Computed values

At the optB88-vdW on rev-vdW-DF2 geometries level, an ordered monolayer of the alcohol C12H26O (R-OH → RO* + H*, R = dodecyl, H* on a surface anion) on pristine m-ZrO₂(1̄11) (remark: not checked against measurements; a small difference, which magnifies errors; at one density or more, protons moved, so the layer isn't quite the equation's product) shows a reaction energy ΔEr per molecule inserted into the monolayer (from 2.25 to 4.51 molecules/nm², negative if downhill) of -2.6 eV.
According to BEEF-vdW on rev-vdW-DF2 geometries, an ordered monolayer of the phosphonic acid C2H7O3P (R-PO(OH)2 → RPO3H* + H*, R = ethyl, H* on a surface anion) on α-Al₂O₃ (surface orientation (0001), no adsorbates) (remark: not checked against measurements; a small difference, which magnifies errors; at one density or more, protons moved, so the layer isn't quite the equation's product; at one density or more, includes a rearrangement of the surface) has a reaction energy ΔEr per molecule inserted into the monolayer (from 2.56 to 3.41 molecules/nm², negative if downhill) of -1.0 eV and a reaction energy ΔEr per molecule inserted into the monolayer (from 3.41 to 5.11 molecules/nm², negative if downhill) of -1.9 eV.
According to r²SCAN+rVV10 on rev-vdW-DF2 geometries, an ordered monolayer of the carboxylic acid C9H18O2 (R-COOH → RCOO* + ½ H2, R = octyl) on bare TiN(100) (remark: not checked against measurements; a small difference, which magnifies errors) has a reaction energy ΔEr per molecule inserted into the monolayer (from 3.20 to 3.74 molecules/nm², negative if downhill) of -3.9 eV and a reaction energy ΔEr per molecule inserted into the monolayer (from 3.74 to 4.48 molecules/nm², negative if downhill) of -3.2 eV.
According to rev-vdW-DF2//r²SCAN+rVV10, an inhibitor layer of 1-hexyne (bound by BuCCH → C6H9* + ½ H2) on bare W(110) (1.48 nm² cell) (remark: r2SCAN+rVV10 missed its lab check on layers' densities and losses) has a differential adsorption reaction energy per molecule, 4 → 4.7 molecules/nm² (negative = exothermic) of -3.20 eV.